Calculated properties

C₄Br₆ [#12] by LDA => hole mass (harmonic mean over directions) 1.161 m_e
AgMnS2 [P63/mmc], on the lattice of AgNiS2 by PBEsol+SOC => largest spin moment on one atom 2.009 μB, largest orbital moment on one atom, in size 0.009 μB
Lu₃O₈ (lutetium oxide) [#189], on the lattice of U3O8 by HSE06 => computed band gap 0.00 eV
RbKCdTe (rubidium potassium cadmium telluride) [#216] by PET-MAD-S 1.6 (machine-learned potential) => lowest optical phonon at the zone centre (negative if imaginary) 40.76 cm⁻¹
Ti₂CoAg intermetallic [#139] by PET-OMat-S (machine-learned potential) => bulk modulus 116 GPa
LaIr₂Zn₂ intermetallic [#139] by HSE06 => lowest optical phonon at the zone centre (negative if imaginary) 29.47 cm⁻¹
In₂BNP₂ [#8] by MS0 => computed smallest direct gap 0.255 eV
Hf₆PtAl₂ intermetallic [#189], +1.6% uniaxial strain along [1-100] by PBEsol => volume 19.8 Å³/atom
MgPt₄Ag intermetallic [#216] by PBEsol => volume 16.8 Å³/atom
BaPbBr (barium lead bromide) [#166] by vdW-DF-cx => shear modulus (Hill average) 11.86 GPa, Young's modulus (Hill average) 31.52 GPa, elastic constant C11 46.97 GPa, elastic constant C12 29.83 GPa, elastic constant C13 23.13 GPa, elastic constant C33 36.02 GPa
BaIrPbO₆ (barium iridium lead oxide) [#149] by optB88-vdW => computed band gap 0.00 eV
Fe₃Ni intermetallic [#71], on the lattice of Fe3Pt by PBEsol => computed band gap 0.00 eV